| compound | symmetry | system | functional | remark | result |
|---|---|---|---|---|---|
| NbW3 | Immm, #71 | - | HISS | - | lowest optical phonon at the zone centre (negative if imaginary) 165.2 cm⁻¹ |
| KZrNO5 | C2/c, #15 | - | SevenNet-l3i5 (machine-learned potential) | - | lowest optical phonon at the zone centre (negative if imaginary) -210.6 cm⁻¹ |
| Ra2YBiO6 | C2/m, #12 | - | r²SCAN | doubtful | lowest optical phonon at the zone centre (negative if imaginary) 56.03 cm⁻¹; mean electronic relative permittivity 4.421; long-wavelength refractive index (mean over directions) 2.103 |
| Li2ZrP2 | P-3m1, #164 | - | PBEsol | - | lowest optical phonon at the zone centre (negative if imaginary) 181.6 cm⁻¹ |
| ZnGa2Te4 | P-42m | - | r²SCAN | - | lowest optical phonon at the zone centre (negative if imaginary) 57.97 cm⁻¹ |
| ordered Cd0.2Zn0.8Te | P3m1, #156 | +2% biaxial strain in the (0001) plane, other dimensions held | PBEsol | - | lowest optical phonon at the zone centre (negative if imaginary) 15.50 cm⁻¹ |
| CsAuCaTe2 | Cmme, #67 | - | SevenNet-0 (machine-learned potential) | - | lowest optical phonon at the zone centre (negative if imaginary) 10.01 cm⁻¹ |
| RuNi | R-3m, #166 | - | CHGNet 0.3.0 (machine-learned potential) | - | lowest optical phonon at the zone centre (negative if imaginary) -28.21 cm⁻¹ |